First-principles data

We ran HSE06 hybrid DFT on Sc4As3Te (space group Cmmm) and found that its bulk modulus K is 88 GPa. When Ti4Ni3 (space group P6/mmm) is calculated with EAM (force field), the bulk modulus K is 127 GPa. We ran GGA-PBEsol on cubic NaAu3TiS4 (sodium gold titanium sulfide) (space group P-43m, #215) and found that its bulk modulus K is 52 GPa. When tetragonal ScTi5Ru2Al4 intermetallic (space group I4mm, #107) is calculated with SevenNet-0 (machine-learned potential), the bulk modulus K is 109 GPa. When orthorhombic BaSrPdAg intermetallic (space group Amm2, #38) is calculated with HSE06 hybrid DFT, the bulk modulus K is 28 GPa. When ZrTi2N3 (space group P4/nmm) is calculated with PET-OMat-S (machine-learned potential), the bulk modulus K is 244 GPa. When rhombohedral ordered Zr0.75Ti0.25F2 (space group R3m, #160) is calculated with PET-MAD-S 1.6+D3(BJ) (machine-learned potential), the bulk modulus K is 32 GPa. We ran GGA-PBEsol on hexagonal ordered NbSe0.25S0.75 (space group P-6m2, #187) and found that its bulk modulus K is 184 GPa. We ran PET-OMat-S+D3(BJ) (machine-learned potential) on monoclinic ZnCu2GeTeSe3 (space group Cm, #8) and found that its bulk modulus K is 63 GPa. We ran HSE06 hybrid DFT on orthorhombic Al4HfTiO10 (aluminum hafnium titanium oxide) (space group Amm2, #38) and found that its bulk modulus K is 190 GPa. We ran MACE-MPA-0 (machine-learned potential) on hexagonal ZrZnSn intermetallic (space group P63/mmc, #194) (remark: doubtful: it relaxed to a cell whose proportions differ from the given one's by over 8%) and found that its bulk modulus K is 92 GPa. We ran DFT-LDA on rhombohedral GeSb2Se2Te2 (space group R-3m, #166) and found that its bulk modulus K is 59 GPa. When cubic CuAuSn intermetallic (space group F-43m, #216) is calculated with DFT-LDA, the bulk modulus K is 119 GPa. When monoclinic SrBiS2Cl (space group C2/m, #12) is calculated with HSE06 hybrid DFT, the bulk modulus K is 24 GPa. When triclinic MgZn3Si4As8 (space group P1, #1) is calculated with PET-MAD-S 1.6 (machine-learned potential), the bulk modulus K is 67 GPa. When orthorhombic BaCa2O3 (barium calcium oxide) (space group Immm, #71) is calculated with GGA-PBEsol, the bulk modulus K is 86 GPa. When rhombohedral Cd2Zn2SSe3 (space group R3m, #160) is calculated with GGA-PBEsol, the bulk modulus K is 59 GPa. When tetragonal Ru4PtAl5 intermetallic (space group P4/mmm, #123) is calculated with MACE-MPA-0 (machine-learned potential), the bulk modulus K is 201 GPa. When Ca2InGaN2 (space group P4mm) is calculated with GGA-PBEsol, the bulk modulus K is 80 GPa. When tetragonal MoAg2Cu intermetallic (space group I4/mmm, #139) is calculated with MACE-MPA-0 (machine-learned potential), the bulk modulus K is 131 GPa. We ran HSE06+D3(BJ) on trigonal HfSnTe4 (hafnium tin telluride) (space group P3m1, #156) and found that its bulk modulus K is 34 GPa. When triclinic Ba2AlGa3O8 (barium aluminum gallium oxide) (space group P1, #1) is calculated with r2SCAN meta-GGA, the bulk modulus K is 80 GPa. When YCuAl5 (space group P4/mmm) is calculated with MACE-MPA-0 (machine-learned potential), the bulk modulus K is 80 GPa. We ran PET-OMat-S (machine-learned potential) on PdNiSn4 (space group P4/mmm) and found that its bulk modulus K is 74 GPa. We ran MACE-MPA-0 (machine-learned potential) on rhombohedral Hf2RhAl3 intermetallic (space group R-3m, #166) and found that its bulk modulus K is 138 GPa. We ran PET-OMat-S (machine-learned potential) on tetragonal Cs2MgSiTe4 (space group I-42m, #121) and found that its bulk modulus K is 15 GPa. We ran GGA-PBEsol on hexagonal ZrAgGa intermetallic (space group P-6m2, #187) and found that its bulk modulus K is 124 GPa. We ran GGA-PBEsol on trigonal Mg2Cd2SSe3 (space group P3m1, #156) and found that its bulk modulus K is 52 GPa. When La2ZnSn (space group Pmm2) is calculated with HSE06 hybrid DFT, the bulk modulus K is 48 GPa. We ran GGA-PBEsol on NaZrAsO5 (space group C2/c) and found that its bulk modulus K is 66 GPa. When cubic Ta3Ru intermetallic (space group Pm-3n, #223) is calculated with r2SCAN meta-GGA, the bulk modulus K is 244 GPa. When Sc3CoAl3SiGe (space group P-6) is calculated with GGA-PBEsol, the bulk modulus K is 112 GPa.